Computed values

[PBEsol] alpha-cristobalite SiO2 (101) surface carrying 4.9 × 10¹⁴ single silanols/cm², band of the rock of CH3 bonded to N (the 3rd highest in wavenumber of 3 such; 2 modes per cell) at the reacting site after the step O-H* + Mo(NtBu)2(NMe2)2 → O-Mo(NtBu)2(NMe2)* + HNMe2, in-plane cell area of 1.6 nm² (remark: such values missed their lab check in r2SCAN+rVV10; the product may have lower forms): intensity-weighted mean harmonic frequency = 1026 1/cm
[r²SCAN] monoclinic hafnium(IV) oxide, H interstitial, charge -1, C1 symmetry, local vibrational mode: the highest of 3: harmonic vibrational wavenumber = 1538 1/cm, harmonic frequency with the defect's H replaced by D = 1101 1/cm
[PBEsol at r²SCAN's lattice] alpha-aluminum(III) oxide, pair made of Ga replacing Al and C replacing O, charge -1, C1 symmetry, local vibrational mode: the only one (remark: its lab check passed, but had no case like this): harmonic vibrational wavenumber = 962 1/cm
[rev-vdW-DF2] otherwise H-saturated Si(110) surface, band of the antisymmetric stretch of H bonded to two Si (one mode per cell) at the reacting site after the step SiH2CH3* → SiH* + CH4(g) (at two bonded surface atoms (Si-SiH2CH3 and Si-H)), in-plane cell area of 1.3 nm² (remark: the product may have lower forms): ω_harm = 1525 1/cm
[rev-vdW-DF2] hydroxylated hexagonal La2O3(0001), with 10.0 OH per nm², band of the bend of OH bonded to three La (mixed with the bend of OH bonded to two La; the 5th highest in wavenumber of 6 such; 6 modes per cell), 1.2 nm² cell (remark: such values missed their lab check in r2SCAN+rVV10; one of several forms of this termination): intensity-weighted mean harmonic frequency = 511 1/cm
[ωB97X-D3(BJ)] gaseous HfOCl2, name: dichlorooxohafnium: ω_1 (harmonic, 6 modes in ascending order) = 42 1/cm, ω_2 (harmonic, 6 modes in ascending order) = 99 1/cm, ω_3 (harmonic, 6 modes in ascending order) = 194 1/cm, ω_4 (harmonic, 6 modes in ascending order) = 366 1/cm, ω_5 (harmonic, 6 modes in ascending order) = 390 1/cm, ω_6 (harmonic, 6 modes in ascending order) = 968 1/cm
[HSE06 at r²SCAN's lattice] indium gallium zinc oxide (P2/m), pair made of an O self-interstitial and Al replacing Ga, Ga and Zn ordered in rows, charge 0, Cs symmetry, local vibrational mode: the 2nd highest of 2, shared by the defect's O and Al (remark: its lab check passed, but had no case like this; may lie within the host's longitudinal optical band): harmonic vibrational wavenumber = 705 1/cm
[PBEsol] β-Si3N4(0001) with NH2 and NH coverages of 6.0 and 6.0 nm⁻², band of the symmetric N-H stretch of NH2 bonded to Hf and Si (one mode per cell) at the reacting site after the step N-H* + Hf(NMe2)4 → N-Hf(NMe2)3* + HNMe2, in-plane cell area of 1.5 nm² (remark: such values missed their lab check in r2SCAN+rVV10; the product may have lower forms): ω_harm = 3353 1/cm
[HSE06 at r²SCAN's lattice] zinc blende SiGe (F-43m), pair made of a H interstitial and P replacing Ge, an ordered alloy, charge 0, C3v symmetry, local vibrational mode: the 2nd highest of 4, a bend or wag of H across its bond to Si, 2-fold degenerate: harmonic vibrational frequency (64-site supercell, single k-point) = 804 1/cm
[r²SCAN+rVV10] bare Mo(110), gain peak (mostly the antisymmetric deformation of CH3 bonded to C) in the infrared difference spectrum (after less before, reacting groups only, field normal to the surface, 20 cm-1 line width) of the step EtSH → SEt* + H* (EtSH dissociates at a bond to H), 1.1 nm² cell (remark: such values missed their lab check in r2SCAN+rVV10; the product may have lower forms): ω_harm = 1478 1/cm
[PBEsol at r²SCAN's lattice] sinoite (disilicon dinitride oxide), pair made of a H interstitial and B replacing Si, charge 0, C1 symmetry, local vibrational mode: the highest of 2, mainly a stretch of O-H: harmonic vibrational wavenumber = 3667 1/cm
[PBEsol] GaN(0001), with NH2 on three in four of the top Ga atoms and NH3 on the rest, band of the wag of NH2 bonded to Ga (mixed with the torsion of NH3 bonded to Ga; torsion of NH2 bonded to Ga; the 3rd highest in wavenumber of 3 such; 2 modes per cell), 1.0 nm² cell (remark: the slab has an unscreened polarization field): intensity-weighted mean harmonic frequency = 607 1/cm
[ωB97X-D3(BJ)] gaseous SCl2⁺, doublet, cation of: sulfur dichloride: ω_1 (harmonic, 3 modes in ascending order) = 245 1/cm, ω_2 (harmonic, 3 modes in ascending order) = 625 1/cm, ω_3 (harmonic, 3 modes in ascending order) = 647 1/cm
[PBEsol] diamond(111), with one H on each top C atom, band of the C-H stretch of CH bonded to three C (3 modes per cell) at the reacting site after the step C-H* + SiMe3(NMe2) → C-SiMe3* + HNMe2, 0.9 nm² cell (remark: the product may have lower forms): intensity-weighted mean harmonic frequency = 3026 1/cm
[r²SCAN+rVV10] hydroxylated MgO(111), with 13.1 bridging OH per nm², band of the Si-O stretch of O bonded to three Mg and Si (one mode per cell) at the reacting site after the step O-H* + SiMe3(NMe2) → O-SiMe3* + HNMe2, 0.9 nm² cell (remark: such values missed their lab check in r2SCAN+rVV10; the product may have lower forms): ω_harm = 972 1/cm, harmonic vibrational frequency upon H-to-D isotopic substitution = 945 1/cm
[HSE06 at r²SCAN's lattice] HfZrO4 (Pc), C on O's site next to interstitial H, polar orthorhombic phase, Hf and Zr in alternate (001) planes, charge +3, at a 3-fold site of O, C1 symmetry, local vibrational mode: the 2nd highest of 5, a bend or wag of H across its bond to C (remark: the structure may be metastable in r2SCAN): harmonic vibrational wavenumber = 1389 1/cm